Computed values

Q: What does r2SCAN+rVV10 give for zinc-blende Al₀.₇₅Sc₀.₂₅N co-doped with 4.17% Ca on the cation sublattice and 4.17% O on the anion sublattice (stress-free, one quasi-random Al34Sc12Ca2N46O2 cell)?
A: The volume per cation site is 23.08 Å³.

Q: What does r2SCAN+rVV10 give for polar orthorhombic (Pca21) ZrO2 with Mg on 3.12% of the cation sites and Ta on 6.25% of the cation sites (stress-free, one quasi-random Zr29Ta2MgO64 cell, uniform polarization reversal through the tetragonal structure)?
A: The volume per cation site (at the transition state) is 33.76 Å³ and the computed band gap (at the transition state) is 4.35 eV.